DFT results

When Bi2TeSeCl2 in P3m1 is calculated with r2SCAN+rVV10, the per-atom electron population of the occupied Bi(6s) states is 2.0, the Bi 6s-band center vs. VBM (occupied states) is -10.01 eV, the per-atom electron population of the occupied Bi(6p) states is 2.3, the per-atom electron population of the occupied Te(5s) states is 1.9, the Te 5s-band center vs. VBM (occupied states) is -10.06 eV and the per-atom electron population of the occupied Te(5p) states is 4.2.

We ran r2SCAN+rVV10 on (C₄H₆O₂N₂)(C₄H₄O₄) in P1̄ and found that its per-atom electron population of the occupied C(2p) states is 2.4, its C 2p-band center vs. VBM (occupied states) is -5.21 eV, its per-atom electron population of the occupied H(1s) states is 0.6, its H 1s-band center vs. VBM (occupied states) is -5.74 eV, its per-atom electron population of the occupied O(2p) states is 4.7 and its O 2p-band center vs. VBM (occupied states) is -3.23 eV.

We ran r2SCAN on In1 Li1 Pd1 Sc1 in F4̄3m and found that its per-atom electron population of the occupied Sc(3d) states is 1.7, its E_F-referenced center of mass of the occupied Sc 3d partial DOS is -1.64 eV, its per-atom electron population of the occupied Pd(4d) states is 9.3, its E_F-referenced center of mass of the occupied Pd 4d partial DOS is -3.24 eV, its per-atom electron population of the occupied In(5s) states is 1.2 and its E_F-referenced center of mass of the occupied In 5s partial DOS is -5.81 eV.

We ran r2SCAN+rVV10 on C₁₈H₃₆La₂O₁₈S₆ in P1̄ and found that its per-atom electron population of the occupied C(2p) states is 2.6, its C 2p-band center vs. VBM (occupied states) is -5.81 eV, its per-atom electron population of the occupied O(2p) states is 4.7, its O 2p-band center vs. VBM (occupied states) is -4.25 eV, its per-atom electron population of the occupied S(3p) states is 4.0 and its S 3p-band center vs. VBM (occupied states) is -2.40 eV.